We ran vdW-DF-cx on the FePd2Au(110) surface in P4/mmm (d_slab = 7.8 Å) and found that its magnetization M is 0.92 Bohr magnetons per atom.

We ran HSEsol on the BaCaZnAs2(110) surface in Cmc2_1 (d_slab = 4.2 Å) and found that its theoretical minimum direct band gap is 1.803 eV.

We ran HSEsol on Ba2Ta15O32 in R-3 and found that its theoretical electronic band gap is 0.00 eV.

We ran DFT (LDA) on Rb2KNb3O9 in P3m1 and found that its formation enthalpy is -2.91 eV per atom.

When VMo2C2 in R-3m is calculated with mBEEF, the N(E) within ~0.2 eV of EF is 0.525 states/eV per atom.

When a neutral aluminum-on-platinum antisite (Al_Pt) (5-fold site) in LaPt2AlSi in P4/nmm (supercell size: 40 atoms) is calculated with r²SCAN+SOC, the N(E) within ~0.4 eV of EF is 0.557 states/eV per atom.

We ran DFT (PBEsol) on an iridium substitutional on tin (Ir_Sn) in rutile SnO2 (1 of 8 replaced) and found that its total spin magnetic moment of the cell is 1.031 μB and its largest single-site spin moment (m_max) is 0.523 μB.

We ran DFT (PBEsol) on ZnAlPS in Cm and found that its cell parameter a is 6.641 angstrom, its b lattice parameter is 3.834 angstrom, its c-axis length is 6.612 angstrom, its volumetric mass density is 3.253 g/cc, its mean nearest-neighbour distance is 2.315 angstrom and its average distance from P to its 4 nearest neighbors is 2.336 angstrom.